Simulation summary

According to DFT-r2SCAN, HfAu₄ (I4/m, tetragonal) (+1% strain along the [001] axis, no transverse cell relaxation) (remark: without LO-TO splitting) has a top zone-centre optical mode of 134 cm^-1.

According to SG4, hcp palladium (P6₃/mmc, hexagonal) (remark: without LO-TO splitting) has a top zone-centre optical mode of 226 cm^-1.

According to DFT-r2SCAN, BeZn₂S₃ (Imm2, orthorhombic) (at p = 6 GPa) (remark: without LO-TO splitting) has a top zone-centre optical mode of 585 cm^-1.

At the DFT-r2SCAN level, Ir₃Au (R3̄m, rhombohedral) (biaxially strained by -1% in the (0001) plane) (remark: without LO-TO splitting) shows a top zone-centre optical mode of 202 cm^-1.